Calculated properties

Si(100)-(2×1), with one H on each dimer atom, etch step H2O2(g) → H2O (near the surface, with no covalent bond to it) + O (on the site's own Si and its neighbour Si), with the surface's Si-Si (the named bond) parted (the first reaction of H2O2 near the Si-Si dimer bond of (*O)(*Si)(*SiH)SiH; O inserted in one of its back bonds), 1.18 nm² cell; r2SCAN+rVV10 (remark: this method missed its lab check on barriers; another bond may react more easily); activation barrier (from the adsorbed state) 0.52 eV; transition-state energy (relative to the separated reactants) 0.15 eV; reverse barrier 5.97 eV; overall barrier (largest rise from any state to a later one) 0.52 eV